Computed values

1. wurtzite GaN [P63mc], F on N's site next to a vacancy of Ga, charge -1, Cs symmetry: PBEsol at r2SCAN's lattice average distance between the defect F and its 3 neighbouring Ga atoms in a supercell of 72 lattice sites sampled at a single k-point 2.088 Å